DFT results

Within HSE06, Sb-site Te (Te_Sb) in Al8PAs6Sb (Pmm2) (1 in every 4 substituted) is found to have a theoretical widest DOS gap near the Fermi level EF of 1.585 eV and a theoretical HOMO-LUMO energy gap ΔEHL of 0.000 eV.
Within r2SCAN+SOC, the (11-20) Ti2RhC surface (R-3m) (d_slab = 8.9 Å) is found to have a mean density of states in a window of roughly ±0.2 eV centred on EF of 0.640 states/eV per atom.